Crystal	Symmetry	Case	Theory	Remark	Result
(0 0 1)-oriented Hf2Au8Zn surface	Immm, No. 71	12.7 Å thick	r2SCAN	-	mean distance to the closest neighbouring atom 2.702 Å; slab thickness between the outermost nuclei 10.85 Å; minimum distance between any two atoms 2.616 Å
LiMnIrO6	P312	(11-20) surface, 10.0 Å film	HISS	doubtful: this k-mesh is coarse for a metal	electron affinity χ 6.40 eV
(1 0 0)-oriented Sc2S2Se surface	Immm, No. 71	11.1 Å thick	r2SCAN	-	valence band maximum below the vacuum level 5.38 eV
FeRh5Ga4	P4/mmm, No. 123	-	AM05	-	density of states within about 0.2 eV of the Fermi energy 0.494 states/eV per atom; spin polarisation of the electronic states near the Fermi level -46.81 %; maximum atom-resolved spin moment 3.176 μ_B
Zr3ZnO	Cmcm	(110) surface, 12.9 Å film	HSE06	-	calculated band gap E_g 0.00 eV
Ta2SnO6	C2/c, No. 15	tin-site vanadium, substituted fraction x = 1/4	HSEsol	-	calculated widest DOS gap near the Fermi level E_F 2.280 eV; calculated ε(lowest unoccupied) − ε(highest occupied) 2.280 eV; net spin magnetization integrated over the cell 3 μ_B; maximum atom-resolved spin moment 2.252 μ_B
BaLaTe2	P4/mmm, No. 123	S_Te (next to 4 Ba and 2 La), substituted fraction x = 1/16	r2SCAN+SOC	-	substitutional energy -0.66 eV
(10-10)-oriented Zr6CO2 surface	P-31m, No. 162	19.5 Å thick	HSE06	doubtful: it includes the strain energy of another functional's geometry	surface energy 1.63 J/m2
Si6CSn2Ge3	C2, No. 5	-	r2SCAN	-	theoretical density 4.260 g/cm3; mean distance to the closest neighbouring atom 2.227 Å; a-axis lattice constant 12.14 Å; b-axis length 5.497 Å; c-axis lattice parameter 7.793 Å; angle between the a and c axes of the conventional cell 107.7 degrees
Ge5Si2	Cm, No. 8	P_Si (site 3 of 4), substituted fraction x = 1/12	r2SCAN	-	substitutional energy 0.62 eV
Pd6In2SnSb	Pmm2, No. 25	-	PBEsol	-	cell volume per atom 18.4 Å3/atom
(11-20)-oriented MgYAu2Zn2 surface	P-3m1, No. 164	6.7 Å thick	r2SCAN+D3(BJ)	-	surface energy 1.52 J/m2